Calculated properties

β-Si3N4 [P63/m], interstitial Pt, net spin 0 μB at charge 0 and 1 μB at charge -1
functional: DD-r²SCAN + one-dimensional multiphonon theory with HSE06 coupling
remark: one charge is never the lowest (negative U); from an extrapolated curve; such values missed their lab check badly, and real capture can be far faster
electron capture cross section by direct multiphonon emission at 300 K for the defect in charge state 0: 1.8e-17 cm²

disilicon dinitride oxide [Cmc2<sub>1</sub>], substitutional Al impurity at the Si site, net spin moment: 2 μB for charge +1, 1 μB for charge 0
functional: HSE06 + one-dimensional multiphonon theory
remark: the carrier changes its orbital on the way; from an extrapolated curve; near or past the s-wave limit, so it only shows fast capture; such values missed their lab check badly, and real capture can be far faster
direct multiphonon-emission cross section for valence-band hole capture at 300 K, q = 0: 1.4e-16 cm²
direct multiphonon-emission cross section for valence-band hole capture at 150 K, q = 0: 3.7e-17 cm²
direct multiphonon-emission cross section for valence-band hole capture at 450 K, q = 0: 3.9e-16 cm²
direct multiphonon hole capture coefficient at 300 K for the defect in charge state 0: 1.1e-09 cm³/s
apparent activation energy E<sub>σ</sub> for hole capture at charge 0, from the cross-section near 300 K: 0.07 eV

β-gallium oxide [C2/m], substitutional Ni impurity at the Ga site, at the Ga site with 6 O neighbors (average distance 2.00 Å), spin moment 1 μB in the 0 charge state and 2 μB in the -1 charge state
functional: HISS + one-dimensional multiphonon theory with HSE06 coupling
remark: a lower electronic state was found; depends on where the coupling is taken; such values missed their lab check badly, and real capture can be far faster
electron capture cross section by direct multiphonon emission at 300 K for the defect in charge state 0: 1.2e-22 cm²

cubic indium oxide, substitutional Cu impurity at the In site, In site with O coordination number 6 and average bond distance 2.18 Å, supercell moment 2 μB for charge 0, 1 μB for charge -1, metastable atomic arrangement for charge -1
functional: HSE06 + one-dimensional multiphonon theory
remark: the host also self-traps holes; from an extrapolated curve; other routes probably dominate; such values missed their lab check badly, and real capture can be far faster
direct multiphonon-emission cross section for valence-band hole capture at 300 K, q = -1: 1.2e-16 cm²
direct multiphonon-emission cross section for valence-band hole capture at 150 K, q = -1: 5.7e-17 cm²
direct multiphonon-emission cross section for valence-band hole capture at 450 K, q = -1: 2.7e-16 cm²
direct multiphonon hole capture coefficient at 300 K for the defect in charge state -1: 6.3e-10 cm³/s
apparent activation energy E<sub>σ</sub> for hole capture at charge -1, from the cross-section near 300 K: 0.05 eV

alpha-Al2O3 [R-3c], Sb on Al's site, net spin 1 μB at charge +1 and 0 μB at charge 0
functional: HISS + one-dimensional multiphonon theory with HSE06 coupling
remark: one charge is never the lowest (negative U); other routes probably dominate; such values missed their lab check badly, and real capture can be far faster
electron capture cross section by direct multiphonon emission at 300 K for the defect in charge state +1: 4.7e-23 cm²

4H-SiC [P63mc], As on Si's site next to a vacancy of C, on the hexagonal site of Si and the quasi-cubic site of C, net spin 0 μB at charge +3 and 1 μB at charge +2
functional: HISS + one-dimensional multiphonon theory with HSE06 coupling
remark: the pair isn't bound at some charges; the repulsion is overstated; such values missed their lab check badly, and real capture can be far faster
direct multiphonon-emission cross section for valence-band hole capture at 300 K, q = +2: 2.1e-20 cm²

monoclinic hafnium oxide, substitutional Ba impurity at the Hf site, net spin moment: 0 μB for charge 0, 1 μB for charge -1
functional: HSE06 + one-dimensional multiphonon theory
remark: one charge is never the lowest (negative U); the host also self-traps holes; other routes probably dominate; such values missed their lab check badly, and real capture can be far faster
direct multiphonon-emission cross section for valence-band hole capture at 300 K, q = -1: 6.9e-16 cm²
direct multiphonon-emission cross section for valence-band hole capture at 150 K, q = -1: 2.4e-16 cm²
direct multiphonon-emission cross section for valence-band hole capture at 450 K, q = -1: 1.1e-15 cm²
direct multiphonon hole capture coefficient at 300 K for the defect in charge state -1: 4.6e-09 cm³/s
apparent activation energy E<sub>σ</sub> for hole capture at charge -1, from the cross-section near 300 K: 0.04 eV

InGaZnO4 [P2/m], N on O's site, with its cations ordered, on the O site with 2 Ga + 2 Zn neighbours at a mean 1.99 Å, net spin 2 μB at charge +3 and 1 μB at charge +2
functional: HISS + one-dimensional multiphonon theory with HSE06 coupling
remark: one charge is never the lowest (negative U); the spin is unsure; an unsure charge correction; other routes probably dominate; depends on where the coupling is taken; such values missed their lab check badly, and real capture can be far faster
electron capture cross section by direct multiphonon emission at 300 K for the defect in charge state +3: 3.6e-16 cm²

wurtzite GaN [P63mc], Au on Ga's site, net spin 2 μB at charge 0 and 1 μB at charge -1
functional: HISS + one-dimensional multiphonon theory with HSE06 coupling
remark: from an extrapolated curve; other routes probably dominate; such values missed their lab check badly, and real capture can be far faster
direct multiphonon-emission cross section for valence-band hole capture at 300 K, q = -1: 1.1e-21 cm²

monoclinic zirconia [P2<sub>1</sub>/c], substitutional S impurity at the O site, at the O site with 3 Zr neighbors (average distance 2.09 Å), spin moment 0 μB in the +2 charge state and 1 μB in the +1 charge state
functional: HISS + one-dimensional multiphonon theory with HSE06 coupling
remark: it has rearranged away from the named sites; a lower electronic state was found; one charge is never the lowest (negative U); other routes probably dominate; such values missed their lab check badly, and real capture can be far faster
electron capture cross section by direct multiphonon emission at 300 K for the defect in charge state +2: 5.3e-16 cm²

germanium, Ga–vacancy pair (Ga<sub>Ge</sub>–V<sub>Ge</sub>), net spin moment: 0 μB for charge -1, 1 μB for charge -2
functional: DD-r²SCAN + one-dimensional multiphonon theory with HSE06 coupling
remark: the spin is unsure; depends on the cell's size; such values missed their lab check badly, and real capture can be far faster
electron capture cross section by direct multiphonon emission at 300 K for the defect in charge state -1: 2.3e-23 cm²

silicon, Sb-N pair (Sb<sub>Si</sub>–N<sub>i</sub>), net spin moment: 0 μB for charge +2, 1 μB for charge +1
functional: HISS + one-dimensional multiphonon theory with HSE06 coupling
remark: such values missed their lab check badly, and real capture can be far faster
direct multiphonon-emission cross section for valence-band hole capture at 300 K, q = +1: 1e-16 cm²